When Rb2CuAuCl6 (space group I4/mmm) is calculated with r2SCAN, the volume is 26.5 Å³/atom.